Computed values

According to r2SCAN on HSE06 geometries, Tc replacing Hf in monoclinic HfO$_2$ in P2$_1$/c (charge -1, spin 1, about C1 symmetry, nucleus: O with 2 Hf at 2.03 to 2.10 Å and 1 Tc at 2.09 Å, 2.09 Å from the atom with the most spin) (remark: in a test radical the isotropic part was over 25% off the all-electron value) has an a_iso(¹⁷O) of -0.42 MHz and an axial component of the ¹⁷O hyperfine tensor, (A∥ − A_iso)/2 of -2.60 MHz.
At the HSE06-D3(BJ)//r2SCAN+rVV10 with a ωB97M-V cluster correction level, the reaction O-SiMe2Cl* + NH3 → O-SiMe2(NH2)* + HCl (co-reactant's ligand exchange; following O-H* + SiMe2Cl2 → O-SiMe2Cl* + HCl; the grafted Si is bonded to one O of the surface) on OH-terminated α-cristobalite SiO2(101) with 4.9 OH nm⁻² as single silanols (slab area 1.63 nm² per cell) (remark: not checked against measurements) shows an initial-state adsorption energy ΔE_ads (negative if energetically favourable) of -0.68 eV, a final-state energy with the by-product desorbed, referenced to the isolated reactants of 0.39 eV, a reaction energy ΔE_r before product desorption, referenced to the separated reactants of -0.05 eV and an E_des of the gas-phase product of 0.44 eV.